Simulation summary

r2SCAN+D3(BJ)+SOC gives the (1 0 0) facet of Mg1 Pt2 Sn1 Sr1 (No. 119) (6.5 Å slab) a calculated band gap of 0.00 eV.